r2SCAN run on YPd2Zn2 [P2_1/m] finished: field gradient Vzz (Y) = 7.59 ×10²¹ V/m², field gradient's asymmetry (Y) = 0.56
r2SCAN run on Hf2TaAg [P4/mmm] finished: permittivity at 633 nm (ε1) = -8.2, permittivity at 633 nm (ε2) = 30